Crystal & Symmetry & System & Functional & Result \\
\hline
LaSbS$_{3}$ & P2$_{1}$/c, no. 14 & - & r2SCAN+rVV10 & ρ 4.61 g/cc; formation energy with respect to competing phases 36 meV atom⁻¹; crystal binding energy relative to isolated atoms 4.64 eV/atom \\
HfTaC2 & R-3m & (10-14) surface & r2SCAN meta-GGA & work function φ 3.46 eV \\
ZrSi2-type LuGe$_{2}$(021) slab & - & - & r2SCAN meta-GGA & work function φ 4.50 eV \\
Mg$_{2}$Co$_{2}$NiSi(011) slab & Cmcm, no. 63 & - & RPBE & adsorption energy of intact N$_{2}$ (RPBE) -0.50 eV \\